First-principles data

PBEsol predicts that Cd6 S2 Se3 Te1 in Pm, monoclinic (ε_[001] = -1.6%, uniaxial) has a directional harmonic mean hole mass ⟨1/m_h*⟩⁻¹ of 0.178 mₑ, a strain energy per atom of 1.454 meV atom⁻¹ and a uniaxial tensile stress (negative in compression) of -0.925 GPa.

r²SCAN gives Mg2 Pb1 Se2 Te1 in Immm, orthorhombic (ε_[001] = +2.25%, uniaxial) a directional harmonic mean hole mass ⟨1/m_h*⟩⁻¹ of 0.148 mₑ, a strain energy per atom of 3.498 meV atom⁻¹ and a uniaxial tensile stress (negative in compression) of 1.922 GPa.

PBEsol gives Pb5 Sn2 Te7 in Immm, orthorhombic (remark: doubtful) a directional harmonic mean hole mass ⟨1/m_h*⟩⁻¹ of 0.069 mₑ.

PBEsol predicts that a 2D slab of ordered Sb₂S₁.₅Se₁.₅ has a directional harmonic mean hole mass ⟨1/m_h*⟩⁻¹ of 0.350 mₑ.

PBEsol gives PbBrCl (lead bromide chloride) in Cmmm, orthorhombic a directional harmonic mean hole mass ⟨1/m_h*⟩⁻¹ of 0.992 mₑ.

HSE06 gives Br4 Cs2 I2 S1 in I4/mmm, tetragonal (remark: doubtful) a directional harmonic mean hole mass ⟨1/m_h*⟩⁻¹ of 1.511 mₑ.

SOGGA gives MgV2S4 in Pnnm (on the lattice of MgNb2S4) (remark: doubtful: the gap is so narrow that the bands may be inverted) a directional harmonic mean hole mass ⟨1/m_h*⟩⁻¹ of 0.935 mₑ.

r2SCAN+D3(BJ) gives Mo4 S6 Se1 Te1 in Pm, monoclinic a directional harmonic mean hole mass ⟨1/m_h*⟩⁻¹ of 0.870 mₑ.

r²SCAN predicts that Br2 Cl1 H1 K4 in P2/m, monoclinic (remark: doubtful) has a directional harmonic mean hole mass ⟨1/m_h*⟩⁻¹ of 5.270 mₑ.

r²SCAN gives KBiF₆ (potassium hexafluorobismuthate(V)) in R3̄, rhombohedral (remark: doubtful) a directional harmonic mean hole mass ⟨1/m_h*⟩⁻¹ of 8.327 mₑ.

PBEsol predicts that Pb4 S1 Se2 Te1 in P4mm, tetragonal (remark: doubtful: the gap is so narrow that the bands may be inverted) has a directional harmonic mean hole mass ⟨1/m_h*⟩⁻¹ of 0.160 mₑ.

PBEsol predicts that Mg2 Pb1 S4 Sn1 in P2/m, monoclinic has a directional harmonic mean hole mass ⟨1/m_h*⟩⁻¹ of 0.318 mₑ.

LDA gives orthorhombic KCNS (ε_[100] = +1%, uniaxial) (remark: doubtful) a directional harmonic mean hole mass ⟨1/m_h*⟩⁻¹ of 1.293 mₑ.

PBEsol predicts that K2MgI4 in Cmmm has a directional harmonic mean hole mass ⟨1/m_h*⟩⁻¹ of 0.878 mₑ, a Hill-averaged shear modulus G_H of 6.11 GPa, a polycrystalline Young's modulus (Hill) of 15.38 GPa, a Poisson's ratio ν_H in the Hill approximation of 0.258 and a polycrystalline longitudinal elastic wave velocity v_l of 2.413 km/s.

N12 gives Ga1 In2 Se2 Te1 in Cm, monoclinic a directional harmonic mean hole mass ⟨1/m_h*⟩⁻¹ of 0.203 mₑ.

PBEsol gives Cs3 Se1 Ta1 Te3 in R3m, rhombohedral a directional harmonic mean hole mass ⟨1/m_h*⟩⁻¹ of 1.110 mₑ.